DFT results

[DFT-PBEsol] chalcopyrite CuBS2, ε_biax = +0.75% in the (100) plane: lowest zone-center optical phonon frequency (negative if imaginary) = 102.3 1/cm, average high-frequency dielectric constant = 8.665, zero-frequency electronic refractive index (directional average) = 2.944
[v2-sregTM] BeAg2PbO4 in I-4: DOS within ~0.2 eV of EF = 0.432 states/eV per atom